Simulation summary

compound; case; theory; remark; polymorph energy of the bulk from which the slab was cut, measured from the monoclinic (P21/c) bulk [meV per cation]
slab model of the antipolar orthorhombic Pbca ZrO2 (210) surface (free-standing, 3 cation layers); bare slab, Miller indices for a 10.1 × 5.3 × 5.1 Å cell; HSE06 on r²SCAN+rVV10 geometries; not checked against measurements; 55.1
a free-standing (011) film of 8 cation layers cut from polar orthorhombic (Pca21) Hf0.5Zr0.5O2; polar axis c, Hf and Zr in alternate planes, with 1 HF taken up on each face per 37 Å² cell; r²SCAN+rVV10; not checked against measurements; 38.7
unsupported (110) nanosheet comprising 6 cationic layers of t-HfO2 (P42/nmc); indexing cell 3.6 Å × 3.6 Å × 5.2 Å, HCl uptake of 1 per 26 Å² per side; PBEsol on r²SCAN+rVV10 geometries; not checked against measurements; 134.8